A Ga atom (neighbours O at 1.82, 1.82, 1.89 and 2.02 Å; nearest metal Zn at 2.84 Å; 4.64 Å from the defect) at an O vacancy holding one H (charge 0; as H on metal; the missing O was bonded to 2 Ga and 1 Zn; nearest metals Ga at 1.8 Å, Ga at 2.1 Å, Zn at 2.4 Å, Ga at 3.6 Å and Ga at 3.6 Å) in amorphous Ga-Zn oxide (Ga:Zn = 2:1) was studied in LAK on r²SCAN geometries (remark: a learned potential made the glass; it may ionize in a larger cell; this form is never the stable one in HSE06), where its s-like net spin within the atom's PAW radius equals 0.010 electrons, its α minus β p-electron population in the atom's PAW sphere equals 0.005 electrons and its on-site d spin population (PAW sphere) equals 0.000 electrons.

An O atom (neighbours Ga at 1.82 Å (which has 3 O), Ga at 1.85 Å (4 O), Zn at 2.10 Å (4 O); 1.46 Å from the defect) at an O vacancy (charge +1; the missing O was bonded to 3 Ga; nearest metals Ga at 1.8 Å, Ga at 2.0 Å, Ga at 2.1 Å, Zn at 3.3 Å and Zn at 3.6 Å) in amorphous Ga-Zn-O with Ga:Zn = 1:1 was studied in DFT-r2SCAN (remark: a learned potential made the glass; this form is never the stable one in HSE06), where its s-like net spin within the atom's PAW radius equals 0.006 electrons and its α minus β p-electron population in the atom's PAW sphere equals 0.088 electrons.

Within DFT-r2SCAN, a Ga atom (neighbours O at 1.81, 1.85 and 1.85 Å; nearest metal Ga at 3.06 Å; 1.88 Å from the defect) with the most spin in its sphere at an O vacancy (charge +1; the missing O was bonded to 2 Ga and 1 Zn; nearest metals Ga at 1.9 Å, Zn at 2.6 Å, Ga at 2.9 Å, Zn at 3.1 Å and Zn at 3.2 Å) in a-In–Ga–Zn–O with cation ratio In:Ga:Zn = 1:1:2 (remark: a learned potential made the glass; this form is never the stable one in HSE06) is found to have a s-like net spin within the atom's PAW radius of 0.105 electrons, an α minus β p-electron population in the atom's PAW sphere of 0.111 electrons and an on-site d spin population (PAW sphere) of 0.005 electrons.

Within DFT-r2SCAN, an O atom (neighbours Zn at 1.89 Å (which has 3 O), Zn at 1.99 Å (3 O), Zn at 2.03 Å (4 O), Zn at 2.31 Å (5 O), In at 2.64 Å (6 O); 2.53 Å from the defect) at an O vacancy (charge +1; the missing O was bonded to 3 Zn; nearest metals Zn at 1.7 Å, Zn at 1.8 Å, Zn at 2.1 Å, Zn at 2.9 Å and Zn at 3.2 Å) in amorphous In-Zn-O with In:Zn = 1:2 (remark: a learned potential made the glass; it may ionize in a larger cell; this form is never the stable one in HSE06) is found to have a s-like net spin within the atom's PAW radius of 0.004 electrons and an α minus β p-electron population in the atom's PAW sphere of 0.057 electrons.

Within HSE06 on r²SCAN geometries, an O atom (neighbours In at 2.01 Å (which has 5 O), In at 2.04 Å (3 O), In at 2.11 Å (6 O); 2.74 Å from the defect) at an O vacancy holding one H (charge 0; as H on metal; the missing O was bonded to 4 In; nearest metals In at 2.1 Å, In at 2.1 Å, In at 2.6 Å, In at 2.6 Å and In at 2.9 Å) in amorphous In-Ga-Zn oxide (In:Ga:Zn = 3:1:1) (remark: a learned potential made the glass; it may ionize in a larger cell; this form is never the stable one in HSE06) is found to have a s-like net spin within the atom's PAW radius of 0.004 electrons and an α minus β p-electron population in the atom's PAW sphere of 0.066 electrons.

An In atom (neighbours O at 2.04, 2.06, 2.07 and 2.10 Å; H at 2.30 Å; nearest metal Zn at 3.21 Å; 2.3 Å from the defect) at interstitial H (charge 0; as H on metal; nearest metals Zn at 1.7 Å, In at 2.3 Å, Zn at 2.5 Å, Ga at 2.6 Å and Ga at 3.2 Å) in a-In–Ga–Zn–O with cation ratio In:Ga:Zn = 1:3:6 was studied in LAK on r²SCAN geometries (remark: a learned potential made the glass; the structure isn't a minimum in HSE06; this form is never the stable one in HSE06), where its s-like net spin within the atom's PAW radius equals -0.007 electrons, its α minus β p-electron population in the atom's PAW sphere equals -0.009 electrons and its on-site d spin population (PAW sphere) equals 0.002 electrons.

A Ga atom (neighbours O at 1.85, 1.91, 2.00, 2.01 and 2.06 Å; nearest metal In at 3.03 Å; 2.21 Å from the defect) at interstitial H (charge 0; as H on metal; nearest metals Zn at 1.8 Å, Ga at 2.2 Å, Zn at 2.4 Å, Zn at 2.6 Å and Ga at 2.7 Å) in a-InGaZnO₄ (cooling rate 3 K/ps) was studied in LAK on r²SCAN geometries (remark: a learned potential made the glass; this form is never the stable one in HSE06), where its s-like net spin within the atom's PAW radius equals -0.005 electrons, its α minus β p-electron population in the atom's PAW sphere equals -0.007 electrons and its on-site d spin population (PAW sphere) equals 0.001 electrons.

Within HSE06 on r²SCAN geometries, an O atom (neighbours Ga at 1.83 Å (which has 4 O), Ga at 1.97 Å (5 O), In at 2.11 Å (4 O); 5.81 Å from the defect) at an O vacancy holding one H (charge 0; as H on metal; the missing O was bonded to 3 Ga; nearest metals Ga at 1.8 Å, Ga at 1.8 Å, Ga at 2.4 Å, Ga at 3.4 Å and Ga at 3.5 Å) in amorphous In-Ga-O with In:Ga = 1:5 (remark: a learned potential made the glass; this form is never the stable one in HSE06) is found to have a s-like net spin within the atom's PAW radius of 0.006 electrons and an α minus β p-electron population in the atom's PAW sphere of 0.065 electrons.